DFT results

Formula, Space group, System, Functional, E_step(unrelaxed) − E_step(relaxed) per step period [meV], Additional missing neighbours per period along the step compared with the terraces (within 2.53 Å), Period along the step edge [Å], Ledge height [Å]
titanium nitride, Fm-3m, "type A step edge (close-packed, square-microfaceted) on the titanium-terminated (111) face, unreconstructed, one layer high, from the vicinal (335) surface with terraces 9.5 Å wide, second lowest-energy edge termination in PBEsol at midway chemical potentials, whose least coordinated atom is Ti with 3 neighbours, with 0.33 more N atoms per period than the crystal and its terraces would have", DFT (PBEsol), 242, 0.00, 2.98, 2.43